Computed values

DFT-HSE06 gives monoclinic Zn$_3$Al$_{24}$O$_{40}$ in Cm, monoclinic a density of 3.92 g/cm³ and an energy above competing phases of 89 meV/atom. DFT-r2SCAN gives a tetragonal Zr$_5$Si$_3$(321) slab in I4/mcm, tetragonal a work function of 3.6 eV. DFT-r2SCAN gives an orthorhombic Co$_2$O$_3$(010) slab in Pbcn, orthorhombic (without spin polarization) a surface energy of 2.4 J/m2. r2SCANh gives Li2Ta4O11 in R-3c a magnetic moment of 0.0 μB/atom. r2SCAN+U predicts that monoclinic Ni$_4$O(PO$_4$)$_2$ in P2$_1$/c, monoclinic has a volume of 10 Å³/atom. DFT-r2SCAN predicts that tetragonal CrNi$_{12}$Si$_3$ in P4/mmm, tetragonal has a volume of 11 Å³/atom. DFT-r2SCAN predicts that tetragonal Mg$_3$Au$_2$ in I4/mmm, tetragonal has a density of 8.56 g/cm³, an energy above competing phases of 45 meV/atom, a cohesive energy of 2.90 eV/atom and a states at Fermi level of 0.27 per eV per atom. Boltzmann equation in r2SCAN predicts that Y2S3 in R-3c has a share of the lattice thermal conductivity that is tunnelling between modes at 300 K by the Boltzmann equation in r2SCAN of 3.28 %, a ratio of the best direction's lattice thermal conductivity to the worst's at 300 K by the Boltzmann equation in r2SCAN of 1.20, a lattice thermal conductivity in its worst direction at 300 K by the Boltzmann equation in r2SCAN of 5.51 W/(m K), a mean width of the phonons, as a share of their frequency, at 300 K by the Boltzmann equation in r2SCAN of 1.58 % and a mean lattice thermal conductivity in r2SCAN at 300 K of 5.88 W/(m K).